First-principles data

crystal & space group & system & method & remark & result \\
\hline
clean wurtzite ZnO(10-10) & - & F atom (bonded to 3 Zn of the surface) of the adsorbed product of the step WF5* → WF4* + F* (earlier: WF6 dissociates at its bond to F), at a coverage of 0.75/nm² & r2SCAN ΔSCF on r2SCAN+rVV10 geometries & not checked against measurements; the product may have lower forms & F 1s core-level shift (CLS) from the line of F bound to W in gas-phase WF6 -3.17 eV; ΔBE_initial(F 1s) vs. F bonded to W in WF6(g) -1.67 eV; F 1s core-level shift minus its initial-state part, relative to F bonded to W in gas-phase WF6 -1.50 eV \\
rutile TiO2 & P42/mnm & Ir on Ti's site, net spin 2 μB at charge +1 and 1 μB at charge 0 & HSE & depends on the cell's size; such energies were too low in their lab check & classical (Franck-Condon) emission energy for radiative electron capture at charge +1 1.17 eV; vertical photoionization energy for electron emission from charge state 0 2.60 eV \\
H-terminated Si(100)-(2×1) (one H per dimer atom) & - & etch step (*Si)2(*SiH)SiH + H2O2(g) → (*Si)(*SiH)SiH(OH) + *Si(OH) (H2O2 breaking the Si-Si back bond; doped with As; As in place of a subsurface Si, two bonds from the site), 1.18 nm² slab model & HSE06-D3(BJ)//r2SCAN+rVV10 & for very heavy doping, and the dopant's effect is uncertain by about 0.1 eV; its electronic state is in doubt; its k-points omit Γ, so the gap may be too wide; other bonds change too & calculated thin-slab band gap including surface states after the reaction step and removal of any gaseous product 0.22 eV; top of the slab's occupied states relative to vacuum at the end of the step, with any evolved gas removed -3.22 eV; vacuum-referenced energy of the slab's lowest unoccupied state after reaction and desorption of any volatile product -3.00 eV \\
the aqueous cleavage of the Si-Si bond of SiH3-SiH3 (a cluster model of silicon) by OH⁻ & - & 2 further explicit waters, etchant at 1 mol/L, associative path & DLPNO-CCSD(T)/CBS//B3LYP-D4 plus ωB97M-V/SMD solvation & this method missed its lab check; the change with temperature is unreliable & base-10 logarithm of the per-bond Eyring rate in s⁻¹ at 80 °C and an etchant concentration of 1 mol L⁻¹ 5.4 \\
F-43m phase of SiGe with Cd-for-Ge substitution at 6.25% of the Ge positions (doping level 1.5×10²¹ cm⁻³) & - & ordered alloy, periodic dopants in charge state q = 0, undoped lattice parameters from r2SCAN, w/o SOC & r²SCAN & not checked against measurements & free holes per dopant 2 \\
β-Si3N4(0001) with 6.0 F and 6.0 NH per nm² & - & etch step (*N)2(*NH)SiF + HF(g) + NH3(g) → (*N)(*NH)SiF2 + *NH + NH3(g) (HF breaking the Si-N back bond (to *N), with NH3 as the proton's relay), 1.50 nm² cell & HSE06-D3(BJ)//r2SCAN+rVV10 with a ωB97M-V cluster correction & not checked against measurements & E_coads (both molecules before reaction, negative when bound) -1.05 eV \\
amorphous-phase Ga2O3 & - & Ga atom (bonded to 4 O; 3.95 Å from the defect) at an O vacancy (charge 0; the missing O was bonded to 2 Ga; nearest metals Ga at 1.4 Å, Ga at 1.6 Å, Ga at 2.7 Å, Ga at 3.6 Å and Ga at 3.6 Å) & LAK on r2SCAN geometries & such values missed their lab check; a learned potential made the glass & ⁷¹Ga quadrupolar coupling constant C_Q -16.6 MHz \\
a-InGaZnO4 slab with a surface OH concentration of 6.9 per nm² & - & reaction O-H* + InMe2(dmp) → O-InMe(dmp)* + CH4 (first ligand exchange; dmp = 3-dimethylaminopropyl), lateral cell size 1.16 nm² & RPBE//r2SCAN+rVV10 & not checked against measurements; a bond of the adsorbed molecule has already changed; includes a rearrangement of the surface; one patch of a glass that a learned potential made & adsorption energy E_ads of the reactant (negative = exothermic) 0.27 eV \\